Simulation summary

MACE-MPA-0 (machine-learned potential) predicts that CrZr2N [P6_3/mmc, hexagonal] has a GH of 45.53 GPa, a VRH Young's modulus of 113.0 GPa, a C11 of 187.9 GPa, a C12 of 68.53 GPa, a C13 of 19.98 GPa and a C33 of 105.4 GPa.
GGA-PBE predicts that Y4GaN5 [R3m, rhombohedral] has a mean atomic volume of 17.1 Å³/atom.
rSCAN gives wurtzite MgO [P63mc] an energy relative to the rock-salt phase of 115.5 meV atom⁻¹.
GGA-PBEsol gives SnPbSbCl [R3m, rhombohedral] an a-axis length of 4.460 Å, a c lattice constant of 20.67 Å, a density ρ of 6.758 g cm⁻³, an avg. NN distance rNN of 3.048 Å, a distance from chlorine to the closest atom in its first coordination shell of 3.088 Å and a distance from Cl to its farthest first-shell neighbor of 3.176 Å.
SevenNet-0 (machine-learned potential) predicts that ordered CuS0.5Se0.5 [P-6m2, hexagonal] (at 6 GPa) has a mean atomic volume of 17.5 Å³/atom.
GGA-PBE gives Al2CoRu [Fm-3m, cubic] a formation energy from the elements of -0.62 eV/atom.
optB88-vdW gives ordered In0.5Ga0.25Al0.25N [Pm, monoclinic] a theoretical Eg of 0.74 eV.
HSE06@PBE gives a sheet of Ge2PBr (+2.4% uniaxial strain along a shortest lattice vector, other dimensions held) an electron affinity (EA) of 4.35 eV.
GGA-PBE predicts that NbFeTe3 [P2_1/m, monoclinic] (spins ferromagnetic) has a net magnetization of 0.38 μ_B/atom.
MACE-MPA-0 (machine-learned potential) predicts that InC [Fm-3m] (remark: without LO-TO splitting) has a highest Γ-point phonon frequency of 235 1/cm.
rVV10 gives ScGe2SbS5 [P3m1, trigonal] a hole effective mass (harmonic mean over directions) of 1.325 m0.
PBE+D3(BJ) predicts that W2S3Se [P3m1] has a lowest ω_opt(Γ) (< 0 if imaginary) of 29.07 1/cm, a relative permittivity εr (electronic contribution, averaged over directions) of 12.06 and a static refractive index n(0) averaged over directions of 3.473.
r²SCAN predicts that Al2LuLaO6 [R32, rhombohedral] has a mean atomic volume of 10.4 Å³/atom.
PBE+D3(BJ) gives ordered Sc2Se1.5Te1.5 [P2/m, monoclinic] a mean atomic volume of 25.9 Å³/atom.
r²SCAN gives orthorhombic disodium chromate [Cmcm, orthorhombic] (remark: doubtful) a hole effective mass (harmonic mean over directions) of 3.305 m0.
PET-OMat-S (machine-learned potential) gives InZnY [Imma, orthorhombic] a formation energy from the elements of -0.38 eV/atom.
LDA predicts that Ge6SeTe5 [Cm, monoclinic] (+2% biaxial strain in the (001) plane) (remark: doubtful: the gap is so narrow that the bands may be inverted) has a hole effective mass (harmonic mean over directions) of 0.177 m0.
PBE+D3(BJ) predicts that GeSSe [P3m1] has a lowest ω_opt(Γ) (< 0 if imaginary) of 22.61 1/cm.
GGA-PBEsol predicts that La3Ag3Si2Ge [P-6] (+1% biaxial strain in the (0001) plane) (remark: doubtful) has an average DOS within approximately ±0.2 eV of the Fermi level of 0.177 states/eV per atom.
PET-MAD-S 1.6 (machine-learned potential) gives ordered CdSe0.5Te0.5 [P-4m2, tetragonal] a mean atomic volume of 32.0 Å³/atom.
PBEsol+D3 predicts that Cu2Se [Pn-3m] has an average electron effective mass of 0.24 m0.
GGA-PBEsol predicts that CrMo3N4 [P2/m, monoclinic] (+3% biaxial strain in the (001) plane) (remark: doubtful) has a distance from Mo to its farthest first-shell neighbor of 2.208 Å and an ε⊥ (normal to the (001) plane) of -1.584 %.
PET-OMat-S (machine-learned potential) predicts that GeSc2Se2Te2 [I-4m2, tetragonal] (+1% biaxial strain in the (001) plane) has a mean atomic volume of 27.0 Å³/atom.
r²SCAN+D3(BJ) predicts that SrCa2F6 [I4/mmm] (-2% biaxial strain in the (001) plane) has a hole effective mass (harmonic mean over directions) of 2.044 m0, an elastic strain energy of 6.300 meV atom⁻¹ and a mean in-plane stress (negative in compression) of -3.645 GPa.